formula  space group  system  functional  remark  result
Zn5Mg2O7  Cm  -  PBE  -  hole mass (harmonic mean over directions) 0.622 m_e
AlSc2YN4  I4/mmm  -  PBEsol  doubtful: the gap is so narrow that the bands may be inverted  hole mass (harmonic mean over directions) 0.373 m_e
Pb2O3  P21/c  -  r²SCAN  -  hole mass (harmonic mean over directions) 2.234 m_e
Ge2SeTe  -  ultrathin sheet, in-plane strain: +3%, biaxial  rev-vdW-DF2  -  hole mass (harmonic mean over directions) 0.305 m_e; energy relative to the unstrained cell 12.32 meV/atom; mean in-plane stress, positive in tension 2.876 N/m
HfZrPb2O6  P4mm  -  PBEsol  -  hole mass (harmonic mean over directions) 0.569 m_e
TiSiO4 (titanium orthosilicate)  P2  -  PBEsol+U  doubtful  hole mass (harmonic mean over directions) 2.148 m_e
Li2NbBiO6  R-3  +2.25% biaxial strain in the (0001) plane  PBEsol  doubtful  hole mass (harmonic mean over directions) 2.244 m_e
ZnSiO3 (zinc metasilicate)  Ibam  ε_biax = +1% in the (100) plane  PBEsol  -  hole mass (harmonic mean over directions) 1.583 m_e; energy relative to the unstrained cell 1.369 meV/atom; mean in-plane stress, positive in tension 1.631 GPa
Mo4SSe7  Pm  -  r2SCAN+D3(BJ)  -  hole mass (harmonic mean over directions) 0.893 m_e
ZnCd2MgO4  P3m1  ε_biax = -1.5% in the (11-20) plane  r2SCAN+D4  -  hole mass (harmonic mean over directions) 0.540 m_e
PbMgSSe  R3m  -  LDA  -  hole mass (harmonic mean over directions) 0.265 m_e; shear modulus (Hill average) 35.49 GPa; Young's modulus (Hill average) 90.37 GPa; elastic constant C11 106.5 GPa; elastic constant C12 40.55 GPa
SnSiO4  Fmmm  -  PBEsol  doubtful  hole mass (harmonic mean over directions) 1.568 m_e
Ti2ZrPb3O9  Pmm2  -  PBEsol  doubtful  hole mass (harmonic mean over directions) 0.508 m_e
Sn5MgO6  Cm  -  PBE  -  hole mass (harmonic mean over directions) 0.790 m_e
NbTaLi2O6  P4/m  under 10 GPa pressure  MS2  -  hole mass (harmonic mean over directions) 1.777 m_e
rocksalt rubidium fluoride  -  ε_biax = -2% in the (110) plane  GLLB-SC  doubtful  hole mass (harmonic mean over directions) 2.913 m_e